DFT results

We ran r2SCAN+rVV10 on polar orthorhombic (Pca21) ZrO2 with Ba on 3.12% of the cation sites and compensating vacancies on 1.56% of the O sites (biaxially strained (-1%) (001) film, one Zr31BaO63 special quasi-random supercell, monodomain state, direction 1 the long axis and direction 3 the polar axis, with P measured from fluorite) (remark: not checked against measurements) and found that its piezoelectric constant e33 is -1.34 C/m², its piezoelectric constant e31 is -1.20 C/m², its piezoelectric constant e32 is -2.04 C/m², its piezoelectric constant e15 is -0.16 C/m² and its piezoelectric constant e24 is 0.70 C/m².